formula  space group  theory  modulus of elasticity in shear [GPa]  tensile modulus [GPa]
Au4Ti5C4  R-3m, rhombohedral  r²SCAN  89  231
copper(II) bisulfate  P21/c, monoclinic  r2SCAN+U+rVV10  19  49
LaCoSi  P4/nmm  PBEsol  34  85
Sr3ZrO5  P4/mbm  r2SCAN+rVV10  62  158
PtHf2ScGeSi  Cmcm, orthorhombic  r²SCAN  64  167
OsW2N  P63/mmc, hexagonal  r²SCAN  229  575
CuIr2P2Br  I4/mmm, tetragonal  r²SCAN  48  127
Ga3TlO6  Pna21, orthorhombic  r²SCAN  49  134
Sc4Ta2C5  P1  r²SCAN  135  318
Al5Ru8Ta3  P4/mmm, tetragonal  r²SCAN  130  332
Tb4Gd3CaN8  R-3m, rhombohedral  r²SCAN  95  236
Hf6Na2P3Te6  P-31m, trigonal  r2SCAN+rVV10  32  79
Fe2ThP2  Pnma, orthorhombic  r2SCAN+rVV10  126  310
BiTlCs2Se3  P213, cubic  r2SCAN+rVV10  6  17
Ge3Si9N16  P-6  r²SCAN  119  306
CsBa11Th4Au24Zn8  P6/mmm  r²SCAN  17  46